Simulation summary

formula  space group  case  functional  result
CsRbH4N2  Pm, No. 6  -1.5% biaxial strain in the (001) plane  PBEsol  elastic strain energy 0.559 meV per atom; average of the two in-plane principal stresses (tension taken as positive) -0.383 GPa
CdAlSbSe  R3m, No. 160  -1.2% biaxial strain in the (0001) plane  PET-OMat-S (machine-learned potential)  elastic strain energy 2.507 meV per atom; average of the two in-plane principal stresses (tension taken as positive) -1.120 GPa
Cd3PBrI2  Pm  +1.5% uniaxial strain along [010], other dimensions held  CHGNet 0.3.0 (machine-learned potential)  elastic strain energy 0.617 meV per atom; uniaxial stress (tension positive) 0.306 GPa
InGa3AlSb5  R3m  +2% biaxial strain in the (0001) plane  r2SCAN+SOC  elastic strain energy 8.105 meV per atom; average of the two in-plane principal stresses (tension taken as positive) 2.064 GPa
CuAu-ordered CuAlSe2  P-4m2, No. 115  +0.8% uniaxial strain along [110]  rVV10  elastic strain energy 0.097 meV per atom; uniaxial stress (tension positive) 0.179 GPa
TaMo8  I4/mmm  +1.5% shear strain between [001] and [100]  EAM (force field)  elastic strain energy 1.228 meV per atom; shear stress τ 1.658 GPa
ScInAlN3  P3m1, No. 156  -1% biaxial strain in the (0001) plane  r2SCAN+rVV10  elastic strain energy 3.718 meV per atom; average of the two in-plane principal stresses (tension taken as positive) -5.432 GPa
AgCuPS4  I-4, No. 82  -1.5% biaxial strain in the (001) plane  PET-OMAD-S (machine-learned potential)  elastic strain energy 0.373 meV per atom; average of the two in-plane principal stresses (tension taken as positive) -0.136 GPa
2H-AlN  -  +0.5% uniaxial strain along [0001]  MEAM (force field)  elastic strain energy 0.201 meV per atom; uniaxial stress (tension positive) 1.232 GPa
W3MoS4O4  Pm, No. 6  -2% uniaxial strain along [100]  BEEF-vdW  elastic strain energy 5.841 meV per atom; uniaxial stress (tension positive) -5.791 GPa
MgSeO4  I-4, No. 82  +0.75% biaxial strain in the (001) plane  MS0  elastic strain energy -0.014 meV per atom; average of the two in-plane principal stresses (tension taken as positive) 0.115 GPa
CSi3  P-6m2  +0.75% biaxial strain in the (0001) plane  PET-OMat-S (machine-learned potential)  elastic strain energy 0.388 meV per atom; average of the two in-plane principal stresses (tension taken as positive) 0.616 GPa